Computed values

[DFT (r2SCAN)] MgCoGa in Imma: total magnetic moment per atom = 0.46 Bohr magnetons per atom
[DFT (r2SCAN)] Hf₂GeC MAX phase: total magnetic moment per atom = 0.00 Bohr magnetons per atom
[DFT (r2SCAN)] melilite-type Y₂Be₂GeO₇: total magnetic moment per atom = 0.00 Bohr magnetons per atom
[MS2] ScAu₄ in I4/m: total magnetic moment per atom = 0.00 Bohr magnetons per atom
[r²SCAN+rVV10] westerveldite (FeAs): total magnetic moment per atom = 0.00 Bohr magnetons per atom
[r²SCAN+rVV10] Tb4Se3 in R-3m (remark: 4f moments left out): total magnetic moment per atom = 0.00 Bohr magnetons per atom
[DFT (r2SCAN)] NiOs₂Al₃ in Cmmm: total magnetic moment per atom = 0.00 Bohr magnetons per atom
[DFT (r2SCAN)] Rh3BSb in P-1: total magnetic moment per atom = 0.00 Bohr magnetons per atom
[r²SCAN+U] BiNiO3 in P-1: total magnetic moment per atom = 0.00 Bohr magnetons per atom
[DFT (r2SCAN)] BaCu2S2 in I4/mmm: total magnetic moment per atom = 0.00 Bohr magnetons per atom
[r²SCAN+rVV10] anatase TiO₂: total magnetic moment per atom = 0.00 Bohr magnetons per atom
[r²SCAN+rVV10] Cu₃GaS₄ in I4̄2m: total magnetic moment per atom = 0.00 Bohr magnetons per atom